{"compound": "melt-quenched amorphous InGaZnO₄ (quench rate 270 K/ps)", "system": "O atom (bonded to 1 In, 1 Ga and 2 Zn; 3.98 Å from the defect) at interstitial H (charge -1; as a hydroxyl; nearest metals Ga at 2.6 Å, Zn at 2.6 Å, Ga at 2.7 Å, Zn at 2.7 Å and In at 3.0 Å)", "method": "LAK on r2SCAN geometries", "remark": "such values missed their lab check; a learned potential made the glass; it may ionize in a larger cell; metals trap two of the electrons, and in HSE06 such forms are almost never as stable as charge +1; includes a lasting rearrangement of the glass", "oxygen-17 quadrupolar coupling C_Q [MHz]": -3.00}
{"compound": "amorphous Ga-Zn oxide (Ga:Zn = 1:1)", "system": "O atom (bonded to 2 Ga and 1 Zn at 1.81 to 1.91 Å), defect-free, quenched sample 1", "method": "HSE06 on r2SCAN geometries", "remark": "such values missed their lab check; a learned potential made the glass", "oxygen-17 quadrupolar coupling C_Q [MHz]": 5.86}
{"compound": "In-Ga-Zn oxide (amorphous, 3:1:1 metal atomic ratio)", "system": "O atom (bonded to 3 In; 2.27 Å from the defect) at an O vacancy (charge +2; the missing O was bonded to 2 In, 1 Ga and 1 Zn; nearest metals Zn at 2.1 Å, In at 2.4 Å, Ga at 2.5 Å, In at 2.7 Å and Zn at 3.3 Å)", "method": "LAK on r2SCAN geometries", "remark": "such values missed their lab check; a learned potential made the glass; includes a lasting rearrangement of the glass", "oxygen-17 quadrupolar coupling C_Q [MHz]": -4.11}
{"compound": "non-crystalline In-Ga oxide of metal composition In:Ga = 1:1", "system": "O atom (bonded to 2 In and 1 Ga; 3.32 Å from the defect) at interstitial H (charge -1; as a hydroxyl; nearest metals Ga at 2.4 Å, Ga at 2.5 Å, Ga at 2.5 Å, Ga at 2.8 Å and In at 2.9 Å)", "method": "r2SCAN", "remark": "such values missed their lab check; a learned potential made the glass; it may ionize in a larger cell; metals trap two of the electrons, and in HSE06 such forms are almost never as stable as charge +1; includes a lasting rearrangement of the glass", "oxygen-17 quadrupolar coupling C_Q [MHz]": 4.67, "η (EFG)": 0.72}
{"compound": "non-crystalline In-Zn oxide of metal composition In:Zn = 5:1", "system": "O atom (bonded to 3 In and 1 Zn; 3.60 Å from the defect) at interstitial H (charge +1; as a hydroxyl; nearest metals Zn at 2.6 Å, In at 2.7 Å, Zn at 2.8 Å, In at 2.9 Å and In at 3.2 Å)", "method": "HSE06 on r2SCAN geometries", "remark": "such values missed their lab check; a learned potential made the glass", "oxygen-17 quadrupolar coupling C_Q [MHz]": 3.51}
{"compound": "In-Ga-Zn oxide (amorphous, 2:1:1 metal atomic ratio)", "system": "O atom (bonded to 2 Ga and 1 Zn at 1.89 to 1.93 Å), defect-free, quenched sample 6", "method": "LAK on r2SCAN geometries", "remark": "such values missed their lab check; a learned potential made the glass", "oxygen-17 quadrupolar coupling C_Q [MHz]": 4.57}
{"compound": "In-Ga-Zn oxide (amorphous, 5:1:6 metal atomic ratio)", "system": "O atom (bonded to 1 In and 3 Zn at 1.98 to 2.09 Å), defect-free, quenched sample 3", "method": "LAK on r2SCAN geometries", "remark": "such values missed their lab check; a learned potential made the glass; the sign means little, as η is near 1", "oxygen-17 quadrupolar coupling C_Q [MHz]": -2.14}
{"compound": "In-Ga-Zn oxide (amorphous, 3:1:2 metal atomic ratio)", "system": "O atom (bonded to 2 In and 1 Ga; 2.95 Å from the defect) at interstitial H (charge -1; as H on metal; nearest metals In at 1.7 Å, Ga at 2.9 Å, In at 3.0 Å, In at 3.4 Å and In at 3.4 Å)", "method": "LAK on r2SCAN geometries", "remark": "such values missed their lab check; a learned potential made the glass; usually not the lowest form at this charge", "oxygen-17 quadrupolar coupling C_Q [MHz]": 5.01}
{"compound": "amorphous In-Ga-Zn oxide (In:Ga:Zn = 1:4:1)", "system": "O atom (bonded to 1 In and 2 Ga at 1.82 to 2.06 Å), defect-free, quenched sample 2", "method": "r2SCAN with semicore states", "remark": "such values missed their lab check; a learned potential made the glass; the sign means little, as η is near 1", "oxygen-17 quadrupolar coupling C_Q [MHz]": 4.67}
{"compound": "In-Ga-Zn oxide (amorphous, 1:3:2 metal atomic ratio)", "system": "O atom (neighbours Ga at 1.83 Å (which has 4 O), Ga at 1.84 Å (5 O), Zn at 1.98 Å (4 O); 3.17 Å from the defect) at an O vacancy holding one H (charge +1; as H on metal; the missing O was bonded to 1 In and 2 Ga; nearest metals Ga at 1.8 Å, In at 2.1 Å, Ga at 2.8 Å, Ga at 3.2 Å and Ga at 3.2 Å)", "method": "LAK on r2SCAN geometries", "remark": "such values missed their lab check; a learned potential made the glass; the sign means little, as η is near 1", "oxygen-17 quadrupolar coupling C_Q [MHz]": -3.66, "η (EFG)": 0.98}
{"compound": "In-Ga-Zn oxide (amorphous, 10:1:1 metal atomic ratio)", "system": "O atom (bonded to 2 Ga and 1 Zn at 1.85 to 2.01 Å), defect-free, quenched sample 2", "method": "r2SCAN", "remark": "such values missed their lab check; a learned potential made the glass", "oxygen-17 quadrupolar coupling C_Q [MHz]": 4.25, "η (EFG)": 0.34}
{"compound": "In-Ga-Zn oxide (amorphous, 5:1:3 metal atomic ratio)", "system": "O atom (bonded to 3 In and 1 Zn; 3.85 Å from the defect) at interstitial H (charge +1; as a hydroxyl; nearest metals In at 2.3 Å, In at 2.5 Å, In at 2.6 Å, Ga at 2.6 Å and In at 3.2 Å)", "method": "LAK on r2SCAN geometries", "remark": "such values missed their lab check; a learned potential made the glass; the sign means little, as η is near 1", "oxygen-17 quadrupolar coupling C_Q [MHz]": 1.23}
{"compound": "non-crystalline Ga₂O₃", "system": "O atom (bonded to 3 Ga; 2.87 Å from the defect) at an O vacancy (charge 0; the missing O was bonded to 3 Ga; nearest metals Ga at 1.5 Å, Ga at 1.7 Å, Ga at 2.2 Å, Ga at 3.3 Å and Ga at 3.5 Å)", "method": "LAK on r2SCAN geometries", "remark": "such values missed their lab check; a learned potential made the glass", "oxygen-17 quadrupolar coupling C_Q [MHz]": 4.71}
{"compound": "non-crystalline In-Zn oxide of metal composition In:Zn = 1:2", "system": "O atom (bonded to 2 In and 2 Zn; 2.99 Å from the defect) at an O vacancy holding two H (charge +2; as one H on metal and a hydroxyl; the missing O was bonded to 2 In and 2 Zn; nearest metals Zn at 2.0 Å, In at 2.1 Å, In at 2.6 Å, Zn at 3.0 Å and Zn at 3.0 Å)", "method": "LAK on r2SCAN geometries", "remark": "such values missed their lab check; a learned potential made the glass", "oxygen-17 quadrupolar coupling C_Q [MHz]": -3.41}
{"compound": "In-Ga-Zn oxide (amorphous, 2:1:3 metal atomic ratio)", "system": "O atom (bonded to 1 In and 3 Zn at 1.89 to 2.23 Å), defect-free, quenched sample 1", "method": "r2SCAN with semicore states", "remark": "such values missed their lab check; a learned potential made the glass", "oxygen-17 quadrupolar coupling C_Q [MHz]": -2.69}
{"compound": "non-crystalline In-Zn oxide of metal composition In:Zn = 1:3", "system": "O atom (bonded to 1 In and 3 Zn; 2.85 Å from the defect) at interstitial H (charge +1; as a hydroxyl; nearest metals Zn at 2.3 Å, In at 2.7 Å, Zn at 2.7 Å, Zn at 2.8 Å and In at 2.8 Å)", "method": "r2SCAN", "remark": "such values missed their lab check; a learned potential made the glass", "oxygen-17 quadrupolar coupling C_Q [MHz]": -3.46, "η (EFG)": 0.05}
{"compound": "non-crystalline In-Ga oxide of metal composition In:Ga = 3:1", "system": "O atom (bonded to 4 In; 3.65 Å from the defect) at an O vacancy (charge +2; the missing O was bonded to 3 In and 1 Ga; nearest metals Ga at 1.9 Å, In at 2.3 Å, In at 2.5 Å, In at 2.5 Å and In at 3.4 Å)", "method": "LAK on r2SCAN geometries", "remark": "such values missed their lab check; a learned potential made the glass; includes a lasting rearrangement of the glass", "oxygen-17 quadrupolar coupling C_Q [MHz]": 1.51}
{"compound": "non-crystalline In-Ga oxide of metal composition In:Ga = 2:1", "system": "O atom (bonded to 3 In and 1 Ga; 3.00 Å from the defect) at interstitial H (charge -1; as a hydroxyl; nearest metals Ga at 2.3 Å, In at 2.6 Å, Ga at 2.7 Å, In at 3.0 Å and Ga at 3.5 Å)", "method": "HSE06 on r2SCAN geometries", "remark": "such values missed their lab check; a learned potential made the glass; it may ionize in a larger cell; metals trap two of the electrons, and in HSE06 such forms are almost never as stable as charge +1; includes a lasting rearrangement of the glass", "oxygen-17 quadrupolar coupling C_Q [MHz]": 1.54}
{"compound": "In-Ga-Zn oxide (amorphous, 4:2:3 metal atomic ratio)", "system": "O atom (bonded to 2 In and 2 Zn; 3.57 Å from the defect) at interstitial H (charge -1; as H on metal; nearest metals In at 1.9 Å, Ga at 2.0 Å, Ga at 2.1 Å, Ga at 2.8 Å and Zn at 3.4 Å)", "method": "HSE06 on r2SCAN geometries", "remark": "such values missed their lab check; a learned potential made the glass; usually not the lowest form at this charge", "oxygen-17 quadrupolar coupling C_Q [MHz]": 3.22}
{"compound": "In-Ga-Zn oxide (amorphous, 2:3:1 metal atomic ratio)", "system": "O atom (neighbours Ga at 1.95 Å (which has 5 O), Zn at 1.99 Å (4 O), In at 2.13 Å (6 O); 3.48 Å from the defect) at an O vacancy (charge 0; the missing O was bonded to 1 In and 2 Ga; nearest metals In at 1.4 Å, Ga at 2.0 Å, Ga at 2.5 Å, Zn at 3.5 Å and Ga at 3.5 Å)", "method": "HSE06 on r2SCAN geometries", "remark": "such values missed their lab check; a learned potential made the glass", "oxygen-17 quadrupolar coupling C_Q [MHz]": -3.14, "η (EFG)": 0.25}
{"compound": "In-Ga-Zn oxide (amorphous, 4:1:1 metal atomic ratio)", "system": "O atom (bonded to 2 In, 1 Ga and 1 Zn; 3.04 Å from the defect) at an O vacancy holding one H (charge -1; as H on metal; the missing O was bonded to 2 In, 1 Ga and 1 Zn; nearest metals Zn at 1.8 Å, In at 1.8 Å, Zn at 2.5 Å, In at 2.7 Å and In at 3.5 Å)", "method": "LAK on r2SCAN geometries", "remark": "such values missed their lab check; a learned potential made the glass; it may ionize in a larger cell; metals trap two of the electrons, and in HSE06 such forms are almost never as stable as charge +1", "oxygen-17 quadrupolar coupling C_Q [MHz]": 2.10}